Simulation summary

r2SCAN+U+rVV10 run on TlCu2TcCl8 (P-1) finished: mean atoms-in-molecules (AIM) basin volume for Tl = 31.5 Å3, mean atoms-in-molecules (AIM) basin volume for Cu = 13.2 Å3, mean atoms-in-molecules (AIM) basin volume for Tc = 12.4 Å3, mean atoms-in-molecules (AIM) basin volume for Cl = 27.4 Å3
DFT-r2SCAN run on Ba3RhO6 (C2/m) finished: mean atoms-in-molecules (AIM) basin volume for Ba = 23.7 Å3, mean atoms-in-molecules (AIM) basin volume for Rh = 9.6 Å3, mean atoms-in-molecules (AIM) basin volume for O = 14.4 Å3